the gas-phase dissociative ionization e⁻ + Rh(acac)(cod) → Rh(cod) + acac⁺ (rearranged) + 2 e⁻, acac: acetylacetonato, cod: 1,5-cyclooctadiene
functional: r2SCAN-D4//ωB97X-D3(BJ)
remark: not checked against measurements
0 K thermochemical limit for the reaction: 12.84 eV

dissociative attachment process e + LaBr2(NH2) → Br + LaBr(NH2)⁻ in the gas phase
functional: ωB97M-V//ωB97X-D3(BJ)
remark: not checked against measurements
0 K thermochemical limit for the reaction: 3.79 eV

CH3 + O⁺ + 2e⁻ channel in the electron ionization of gas-phase OCH3, parent molecule: methoxy radical
functional: PBE0-D3(BJ)//ωB97X-D3(BJ)
remark: not checked against measurements
0 K thermochemical limit for the reaction: 17.75 eV

the gas-phase dissociative electron attachment e⁻ + HfCp2Cl → HfCp2 + Cl⁻
functional: r2SCAN-D4//ωB97X-D3(BJ)
remark: not checked against measurements; a ground state's spin is unsure
0 K thermochemical limit for the reaction: 1.85 eV